BaSrTiSnO6 [F-43m] / DFT-HSE06 (remark: doubtful: it includes the strain energy of another functional's geometry) / alloy formation enthalpy from the Fm-3m parent compounds Ba2TiSnO6 and Sr2TiSnO6: 4.838 meV per atom